With r2SCAN+rVV10, we obtain for tetragonal (P42/nmc) Hf0.5Zr0.5O2 with Gd on 12.5% of the cation sites, Ti on 6.25% of the cation sites and compensating vacancies on 3.12% of the O sites (stress-free, one quasi-random Hf13Zr13Gd4Ti2O62 cell) (remark: this method missed its lab check; the polar phase is strongly distorted; the tetragonal cell is distorted, and is tetragonal only on average) an E − E_Pca2_1 of -20.9 meV per formula unit.

With LDA, we obtain for monoclinic (P21/c) HfO2 with Y on 3.12% of the cation sites, Gd on 3.12% of the cation sites and compensating vacancies on 1.56% of the O sites (stress-free, one quasi-random Hf30YGdO63 cell) (remark: not checked against measurements) an E − E_Pca2_1 of -35.4 meV per formula unit.